Simulation summary

RPBE//rev-vdW-DF2 predicts that Ir(CH2CHCH2)(CO)3* dissociation into Ir(CO)3* and CH2CHCH2* on Ir(100) (remark: it probably has a faster way to split) has a barrier height from the adsorbed reactant to the transition state of 0.42 eV and a saddle-point energy with respect to the gaseous reactant of -2.57 eV.